DFT results

## gaseous MnMe(CO)3, name: tricarbonyl(methyl)manganese
B2GP-PLYP-D3(BJ)//ωB97X-D3(BJ) results
remark: not checked against measurements; a ground state's spin is unsure
VIE: 9.13 eV
adiabatic ionization energy (AIE): 7.46 eV

## isolated Ti⁰–Au⁰ atom pair, lowest electronic state obtained, classical binary collision, repulsive part of the potential only, energy in the centre-of-mass frame
scalar-relativistic CCSD(T) results
remark: not checked against measurements
transport cross-section σ$_{tr}$ at E = 100 eV: 4.36 Å²